crystal  space group  method  theoretical Eg^dir [eV]
BaGeS2  No. 6  HSE06  1.622